{"compound": "precursor complex for gas-phase formation of W(OH)2Cl4 by addition of WOCl4 and H2O", "system": "spin singlet", "method": "r2SCAN-D4//ωB97X-D3(BJ)", "remark": "not checked against measurements", "ΔH(298 K) relative to separated reactants [kJ mol⁻¹]": -60.2}
{"compound": "product complex of the gas-phase reaction Si(CH3)2(N(CH3)2)2 + Si(OH)2(OSiH3)2 → Si(CH3)2(N(CH3)2)(OSi(OH)(OSiH3)2) + HN(CH3)2", "system": "singlet; second reactant: a molecular model of a geminal silanol; surface modeled: silica", "method": "r2SCAN-D4//ωB97X-D3(BJ)", "remark": "not checked against measurements", "ΔH(298 K) relative to separated reactants [kJ mol⁻¹]": -128.4}
{"compound": "pre-reactive complex for the protonolysis reaction MoO2Cl2 + H2O2 → MoO2(OOH)Cl + HCl in the gas phase", "system": "spin singlet", "method": "PBE0-D3(BJ)//ωB97X-D3(BJ)", "remark": "not checked against measurements", "ΔH(298 K) relative to separated reactants [kJ mol⁻¹]": -32.2}
{"compound": "encounter complex for gas-phase conversion of Ni(CH2CHCH2)2 and Al(CH3)3 into Ni(CH2CHCH2)(CH3) and Al(CH2CHCH2)(CH3)2 by ligand exchange", "system": "spin singlet", "method": "r2SCAN-D4//ωB97X-D3(BJ)", "remark": "not checked against measurements", "ΔH(298 K) relative to separated reactants [kJ mol⁻¹]": -31.6}
{"compound": "intermediate of the gas-phase ligand exchange Pt(acac)2 + SiH2Cl2 → Pt(acac)Cl + SiH2ClOC(CH3)(CHC(CH3)(O))", "system": "singlet, with both the old and the new bonds; acac: acetylacetonate", "method": "PW6B95-D3(BJ)//ωB97X-D3(BJ)", "remark": "not checked against measurements", "ΔH(298 K) relative to separated reactants [kJ mol⁻¹]": 33.7}
{"compound": "intermediate formed when SnCl2 undergoes gas-phase ligand exchange with Al(CH3)3 to yield Sn(CH3)Cl and Al(CH3)2Cl", "system": "singlet state, after bond formation but before bond cleavage", "method": "r2SCAN-D4//ωB97X-D3(BJ)", "remark": "not checked against measurements", "ΔH(298 K) relative to separated reactants [kJ mol⁻¹]": -90.7}
{"compound": "pre-reactive complex for the protonolysis reaction SiHCl3 + (CH3)2NNH2 → SiHCl2NHN(CH3)2 + HCl in the gas phase", "system": "spin singlet", "method": "PBE0-D3(BJ)//ωB97X-D3(BJ)", "remark": "not checked against measurements", "ΔH(298 K) relative to separated reactants [kJ mol⁻¹]": -27.2}
{"compound": "product adduct in the gas-phase ligand-exchange reaction of CrO2Cl2 with Al(CH3)3 to give CrO2(CH3)Cl and Al(CH3)2Cl", "system": "spin singlet", "method": "PW6B95-D3(BJ)//ωB97X-D3(BJ)", "remark": "not checked against measurements", "ΔH(298 K) relative to separated reactants [kJ mol⁻¹]": -159.3}
{"compound": "reactant complex of the gas-phase reaction Ru(cyclo[CHCHCHCHN])(EtCp) + Si(OH)(NH2)3 → Ru(OSi(NH2)3)(EtCp) + cyclo[CHCHCHCHNH]", "system": "singlet; second reactant: a molecular model of a silanol on nitride; surface modeled: silicon nitride", "method": "r2SCAN-D4//ωB97X-D3(BJ)", "remark": "not checked against measurements", "ΔH(298 K) relative to separated reactants [kJ mol⁻¹]": -45.0}
{"compound": "product adduct in the gas-phase ligand-exchange reaction of Ga(CH3)3 with SiH2Cl2 to give Ga(CH3)2Cl and SiH2ClCH3", "system": "spin singlet", "method": "PW6B95-D3(BJ)//ωB97X-D3(BJ)", "remark": "not checked against measurements", "ΔH(298 K) relative to separated reactants [kJ mol⁻¹]": -95.5}
{"compound": "pre-reactive complex for the protonolysis reaction SiH3N(CH3)2 + HCl → SiH2ClN(CH3)2 + H2 in the gas phase", "system": "spin singlet", "method": "PW6B95-D3(BJ)//ωB97X-D3(BJ)", "remark": "not checked against measurements", "ΔH(298 K) relative to separated reactants [kJ mol⁻¹]": -27.3}
{"compound": "entrance-channel complex of the gas-phase NbCl5 + CH3 → NbCl4 + CH3Cl abstraction", "system": "spin multiplicity 2", "method": "r2SCAN-D4//ωB97X-D3(BJ)", "remark": "not checked against measurements", "ΔH(298 K) relative to separated reactants [kJ mol⁻¹]": -18.8}